DFT results

Formula	Case	Functional	Remark	Adsorption energy E_ads before reaction (negative = exothermic) [eV]	ΔE_rxn from isolated reactants to product [eV]	Energy change on forming the product from the separated reactants at the most favourable site identified [eV]
single-silanol-terminated (101) surface of α-cristobalite SiO2 with a hydroxyl density of 4.9 nm⁻²	etch step (*O)3SiF + NH3(g) → (*O)2SiF(NH2) + *OH (NH3 breaking the Si-O back bond), 1.63 nm² slab model	HSE06-D3(BJ)//r2SCAN+rVV10	not checked against measurements	-0.79	0.31	0.22